Simulation summary

1. amorphous InGaZnO4 (cooled at 270 K/ps), O atom (bonded to 1 In, 1 Ga and 1 Zn; 2.11 Å from the defect) at interstitial H (charge -1; as a hydroxyl; nearest metals Zn at 2.4 Å, Zn at 2.5 Å, Ga at 2.5 Å, Zn at 2.9 Å and Zn at 3.1 Å): DFT-r2SCAN (remark: not checked against measurements; a learned potential made the glass; metals trap two of the electrons, and in HSE06 such forms are almost never as stable as charge +1; without the cell's charged background, about 0.2 eV higher per unit of positive charge; with the core hole its sign may differ) initial-state O 1s core-level binding energy shift relative to the O average in the defect-free film -0.11 eV, O 1s binding energy shift without final-state effects, relative to the same atom in the absence of the defect 0.29 eV